HSE06-D3(BJ)//r2SCAN+rVV10 predicts that the reaction Mo(CO)6 → Mo(CO)5* + CO at a full inhibitor layer of benzenethiol (bound by PhSH + OH* → C6H5S* + H2O; 2.7 per nm²) on amorphous Al2O3 with 7.2 OH per nm² (1.11 nm² cell) (remark: not checked against measurements; an unconfirmed saddle; one patch of a glass that a learned potential made; the slab has a lower form) has a transition-state energy (relative to the separated reactants) of 1.71 eV and an activation barrier (from the adsorbed state) of 2.68 eV. r2SCAN+rVV10 predicts that the reaction O-H* + Ru(EtCp)2 → O-Ru(EtCp)* + EtCpH (Ru(EtCp)2 = bis(ethylcyclopentadienyl)ruthenium) at a full inhibitor layer of trimethoxy(propyl)silane (bound by Si(nPr)(OMe)3 + H* → SiC5H13O2* + CH4O; 1.8 per nm²) on O-terminated TiN(111) with 1 ML O on the sites of the next N layer and H on 1/3 of the O atoms (1.62 nm² periodic slab model) (remark: not checked against measurements; an unconfirmed saddle) has a transition-state energy (relative to the separated reactants) of 1.94 eV, an activation barrier (from the adsorbed state) of 2.78 eV and a shift of the transition-state energy by the inhibitor (inhibited less uninhibited surface, each at its best site) of 1.01 eV. rev-vdW-DF2//r2SCAN+rVV10 gives the reaction HfCp(NMe2)3 → C11H22HfN3* + H* (by C-H scission; HfCp(NMe2)3 = (cyclopentadienyl)tris(dimethylamido)hafnium) at a full inhibitor layer of iodoethane (bound by EtI → C2H4* + I* + ½ H2; 2.5 per nm²) on clean Ru(0001) surface (1.57 nm² periodic slab model) (remark: not checked against measurements; an unconfirmed saddle) a transition-state energy (relative to the separated reactants) of 0.08 eV, an activation barrier (from the adsorbed state) of 0.83 eV and a shift of the transition-state energy by the inhibitor (inhibited less uninhibited surface, each at its best site) of 2.42 eV. HSE06-D3(BJ)//r2SCAN+rVV10 gives the reaction [C2H3O2]* + Ru(EtCp)2 → EtCp* + [C2H3O2]Ru(EtCp) (Ru(EtCp)2 = bis(ethylcyclopentadienyl)ruthenium) at a full inhibitor layer of acetic acid (bound by AcOH + OH* → C2H3O2* + H2O; 3.4 per nm²) on amorphous SiO2 with 4.1 OH per nm² (1.45 nm² cell) (remark: not checked against measurements; from a constrained structure, not a true saddle; one patch of a glass that a learned potential made; the slab has a lower form) a transition-state energy (relative to the separated reactants) of 2.49 eV and an activation barrier (from the adsorbed state) of 3.34 eV. r2SCAN+rVV10 gives the reaction [C5H7O2]* + Hf(NMe2)4 → NMe2* + [C5H7O2]Hf(NMe2)3* (Hf(NMe2)4 = tetrakis(dimethylamido)hafnium) at a full inhibitor layer of acetylacetone (enol) (bound by Hacac → C5H7O2* + ½ H2; 3.3 per nm²), less one molecule per cell, on bare Mo(110) (1.54 nm² cell) (remark: not checked against measurements; the reference layer relaxed to a lower form) a transition-state energy (relative to the separated reactants) of 0.19 eV, an activation barrier (from the adsorbed state) of 1.02 eV and a reaction energy (from the separated reactants to the adsorbed products) of -0.23 eV. optB88-vdW//r2SCAN+rVV10 predicts that the reaction MoCl5 → MoCl4* + Cl* at a full inhibitor layer of acetic acid (bound by AcOH + OH* → C2H3O2* + H2O; 5.7 per nm²), less one molecule per cell, on w-CoO(0001) with a bridging OH density of 5.7 × 10¹⁴ cm⁻² (Co native oxide model) (1.40 nm² periodic slab model) (remark: not checked against measurements; from a constrained structure, not a true saddle; its electronic state is in doubt; the top may be a constrained point on the way into the layer; this method nearly closes the oxide's gap) has a transition-state energy (relative to the separated reactants) of -1.08 eV and a shift of the transition-state energy by the inhibitor (inhibited less uninhibited surface, each at its best site) of 2.88 eV. optB88-vdW//r2SCAN+rVV10 gives the reaction [C4H9O3P]H* + HfCl4 → [C4H9O3P]HfCl3* + HCl at a full inhibitor layer of butylphosphonic acid (bound by BuPO3H2 + H* → PC4H10O3* + H2; 5.1 per nm²), less one molecule per cell, on H-terminated Si(100)-(2×1), one H per surface dimer atom (1.18 nm² periodic slab model) (remark: not checked against measurements; from a constrained structure, not a true saddle; the products lie above the transition state) a transition-state energy (relative to the separated reactants) of -0.06 eV. rev-vdW-DF2//r2SCAN+rVV10 gives the reaction O-H* + Hf(NMe2)4 → O-Hf(NMe2)3* + HNMe2 (Hf(NMe2)4 = tetrakis(dimethylamido)hafnium) at a full inhibitor layer of aniline (bound by aniline + OH* → C6H6N* + H2O; 2.3 per nm²), less one molecule per cell, on hydroxylated m-ZrO<sub>2</sub>(-111) with 4.5 bridging OH/nm² (1.33 nm² periodic slab model) (remark: not checked against measurements; other bonds change too) a transition-state energy (relative to the separated reactants) of -1.55 eV, a shift of the transition-state energy by the inhibitor (inhibited less uninhibited surface, each at its best site) of 0.33 eV, a reaction energy (from the separated reactants to the adsorbed products) of -1.58 eV and a reaction energy (from the separated reactants to the separated products) of -1.91 eV.